Simulation summary

* calcium mercury chloride CaHgCl₄ (P2/c): r2SCAN+rVV10 theoretical density 3.95 g/cc, cohesive energy per atom 3.16 eV per atom
* B2 CuBe: r2SCAN+rVV10 theoretical density 6.35 g/cc, formation energy ΔEcp relative to the most competing phases -1 meV/atom, cohesive energy per atom 4.12 eV per atom, DOS(EF) 0.23 per eV per atom